Calculated properties

According to DFT (PBEsol), InAgPdFe in F-43m, No. 216 (at 2 gigapascals) has a volume of 15.7 Å3/atom.
According to DFT (PBEsol), NbInO4 in P-4m2, No. 115 (at 6 gigapascals) has a theoretical energy band gap of 1.97 eV.
Experiment gives GeO2 (phase not stated) a formation enthalpy of -128.1 kcal/mol (298 K, apparently amorphous form, combustion calorimetry). According to DFT (PBE), GeO2 in Ima2 (remark: doubtful: it includes the strain energy of another functional's geometry) has an enthalpy of formation of -1.54 eV/atom.
At the DFT (PBEsol) level, Pd2LaGe2 in I4/mmm, No. 139 shows a volume of 19.0 Å3/atom.